When InBrCl₂ (#2) is calculated with r²SCAN+rVV10, the in-plane electron mass is 0.52 m0, the density-of-states mass of conduction electrons is 0.50 m0, the effective density of states in the conduction band at 300 K is 8.9e+18 cm^-3, the energy of the next conduction band above the lowest one is 0.65 eV, the hole effective mass mh* is 3.3 m0 and the in-plane hole effective mass m*h,∥ is 4.5 m0. We ran r²SCAN+U on Ba₃Fe₂ZrO₈ (#164) and found that its average Bader volume of Ba is 23.9 Å3, its average Bader volume of Fe is 9.6 Å3, its average Bader volume of Zr is 9.9 Å3 and its average Bader volume of O is 15.4 Å3. When Er5Ru2O12 (C2/m) is calculated with r2SCAN, the Ru–O nearest-neighbor distance is 1.92 Å and the Er–O nearest-neighbor distance is 2.20 Å. When NaUBr6 (C2/c) is calculated with r²SCAN+rVV10 shifted to the HSE06 gap, the direct absorption edge (α = 1 μm⁻¹) is 3.48 eV, the calculated absorption onset relative to the band gap is 0.50 eV, the direct absorption edge (α = 10 μm⁻¹) is 3.55 eV, the α_dir(589 nm) is 0.00 per μm and the ideal solar cell efficiency η (thickness L = 0.5 μm, direct absorption) is 1.5 %. We ran r2SCAN on SrRhC₂ (#38) and found that its D_calc is 5.73 g cm⁻³. We ran r²SCAN+rVV10 on C₉H₉BN₆O₃ (#176) and found that its band gap pressure coefficient is -116 meV/GPa, its calculated slope of Eg versus the natural logarithm of volume is 1.76 eV, its calculated dE_g^dir/d ln V is 1.76 eV and its modulus of hydrostatic compression is 15.2 GPa. When LaY₂Pd₉ (#166) is calculated with r2SCAN, the formation enthalpy is -0.8 eV/atom. We ran r2SCAN on Ra₂Pb₃O₈ (#12) and found that its lead 6s occupation number per atom is 1.0, its band center ε_6s − E_VBM of occupied Pb states is -6.43 eV, its lead 6p occupation number per atom is 0.9, its band center ε_6p − E_VBM of occupied Pb states is -2.80 eV, its oxygen 2p occupation number per atom is 5.0 and its band center ε_2p − E_VBM of occupied O states is -1.46 eV. We ran r2SCAN on Tl2InPu3O12 (C2) and found that its conduction-band effective mass is 2.90 m0. When Y₄NSeS₂ (#10) is calculated with r2SCAN, the wavelength of the reflectance dip is 420 nm and the dip reflectance is 12 %. We ran r2SCAN on Ge₃As₄ (#215) and found that its mean atoms-in-molecules (AIM) charge on Ge is 0.41 e and its mean atoms-in-molecules (AIM) charge on As is -0.31 e. We ran r2SCAN on Sc3PdCu2In3 (P-62m) and found that its G-modulus is 42.6 GPa, its tensile modulus is 111 GPa, its Poisson's ratio ν is 0.31, its D_calc is 6.98 g cm⁻³, its modulus of hydrostatic compression is 94.3 GPa and its universal anisotropic index is 2.5. We ran r2SCAN on La₂PdAu₃Ga₄ (#115) and found that its Pd quadrupolar coupling constant CQ (absolute value) is 50.0 MHz and its highest nuclear quadrupole resonance frequency of palladium is 15.0 MHz. We ran r2SCAN on Ag₅Au₆Zn (#12) and found that its formation enthalpy is -0.1 eV/atom. When Ti₄In₂C (#141) is calculated with r2SCAN, the carbon 2p occupation number per atom is 3.4 and the carbon 2p band centre (filled states only, Fermi level at zero) is -3.75 eV. When Sm₃Si₂O₈Cl (#62) is calculated with r2SCAN, the me* along a is 0.73 m0, the electron effective mass me* along the c direction is 0.84 m0 and the electron effective mass me* along the b direction is 6.0 m0. When LiCa2Pt4Si3 (P-4m2) is calculated with r2SCAN, the ε2^inter(0.5 eV) is 61, the ε2^inter(0.75 eV) is 45, the ε2^inter(1 eV) is 33, the ε2^inter(1.25 eV) is 26, the ε2^inter(1.5 eV) is 25 and the ε2^inter(2 eV) is 11. When Sn₅TeSe₄ (#12) is calculated with r²SCAN+rVV10, the cell volume per atom is 28 A^3/atom. When Sc₁₂Cu₆Ag (#204) is calculated with r2SCAN, the elastic constant C11 is 115 GPa, the elastic constant C12 is 57.1 GPa and the elastic constant C44 is 29.7 GPa. We ran r²SCAN+U on CaSnVF₆ (#163) and found that its E_hull is 126 meV per atom, its D_calc is 3.85 g cm⁻³ and its DFT+SOC formation energy is -3.114 eV/atom. When RuAl₃ (#63) is calculated with r2SCAN, the elastic constant C44 is 58.2 GPa, the elastic constant C55 is 96.6 GPa and the elastic constant C66 is 95.3 GPa. When FrNbOBr4 (C2) is calculated with HSE06, the calculated direct band gap is 2.82 eV, the calculated energy gap including spin-orbit interaction is 2.62 eV and the calculated minimum direct band gap with spin-orbit coupling is 2.66 eV. We ran r2SCAN on Li6Hf2ZrN6 (P-31m) and found that its Hf quadrupolar coupling constant CQ (absolute value) is 453 MHz, its highest nuclear quadrupole resonance frequency of hafnium is 97.2 MHz, its principal EFG component Vzz at the Zr site is 2.81 ×10²¹ V/m², its (Vxx − Vyy)/Vzz at the Zr site is 0.00, its Zr quadrupolar coupling constant CQ (absolute value) is 12.0 MHz and its highest nuclear quadrupole resonance frequency of zirconium is 3.59 MHz. We ran r²SCAN shifted to the HSE06 gap on Li2EuGeO4 (I-42m) and found that its calculated absorption onset relative to the band gap is 0.22 eV, its direct absorption edge (α = 10 μm⁻¹) is 3.76 eV, its α_dir(589 nm) is 0.00 per μm and its ideal solar cell efficiency η (thickness L = 0.5 μm, direct absorption) is 16.9 %. When CaTa₂O₆ (#12) is calculated with r2SCAN, the elastic constant C46 is 12.9 GPa. We ran r2SCAN on Ga₂SeS₂ (#9) and found that its mean atoms-in-molecules (AIM) charge on Ga is 1.24 e, its mean atoms-in-molecules (AIM) charge on Se is -0.69 e and its mean atoms-in-molecules (AIM) charge on S is -0.90 e. When NiCu₂Au (#47) is calculated with r2SCAN, the DOS at EF is 0.38 per eV per atom. We ran r²SCAN+rVV10 on C38H20N4O2 (P-1) and found that its calculated band-gap energy is 0.9 eV. We ran r²SCAN+rVV10 on C₁₆H₁₉NO₂ (#5) and found that its E_hull is 123 meV per atom, its crystal binding energy relative to isolated atoms is 4.88 eV/atom and its D_calc is 1.28 g cm⁻³. When RbNa₂B₆O₁₀Br (#62) is calculated with r2SCAN, the electron effective mass me* along the c direction is 0.50 m0, the electron effective mass me* along the b direction is 0.54 m0 and the me* along a is 0.58 m0. We ran r²SCAN+U on CaCu₂GaF₈ (#12) and found that its (ρλ)_max (worst transport axis) is 421 ×10⁻¹⁶ Ω m² and its current spin polarisation P is -100 %. When Ca2Pt4Zn3In (P-4m2) is calculated with r2SCAN, the ωp is 4.56 eV, the RMS Fermi velocity is 6.92 ×10⁵ m/s, the product of electrical resistivity ρ and carrier mean free path λ is 17.0 ×10⁻¹⁶ Ω m², the minimum unscreened plasma frequency is 4.28 eV, the ωp,max is 4.69 eV and the resistivity × MFP along the best axis is 15.9 ×10⁻¹⁶ Ω m².